amorphous In-Ga oxide (In:Ga = 2:1), O atom (bonded to 2 In and 1 Ga; 3.78 Å from the defect) at an O vacancy holding one H (charge -1; as H on metal; the missing O was bonded to 4 In; nearest metals In at 2.1 Å, In at 2.2 Å, In at 2.3 Å, In at 2.4 Å and Ga at 2.7 Å) | DFT (r2SCAN) (remark: not checked against measurements; a learned potential made the glass; it may ionize in a larger cell; metals trap two of the electrons, and in HSE06 such forms are almost never as stable as charge +1; without the cell's charged background, about 0.2 eV higher per unit of positive charge; with the core hole its sign may differ) | O 1s XPS binding energy shift (initial-state approximation) referenced to the mean of all O sites in the defect-free film: -0.65 eV | initial-state O 1s core-level shift (CLS) from the same atom's binding energy in the pristine structure: -0.10 eV
amorphous Ga-Zn oxide (Ga:Zn = 5:1), O atom (bonded to 4 Ga; 3.58 Å from the defect) at interstitial H (charge -1; as a hydroxyl; nearest metals Ga at 2.4 Å, Ga at 2.5 Å, Ga at 2.8 Å, Ga at 3.0 Å and Ga at 3.2 Å) | DFT (r2SCAN) (remark: not checked against measurements; a learned potential made the glass; metals trap two of the electrons; includes a lasting rearrangement of the glass; without the cell's charged background, about 0.2 eV higher per unit of positive charge; with the core hole its sign may differ) | O 1s XPS binding energy shift (initial-state approximation) referenced to the mean of all O sites in the defect-free film: 0.10 eV | initial-state O 1s core-level shift (CLS) from the same atom's binding energy in the pristine structure: 0.14 eV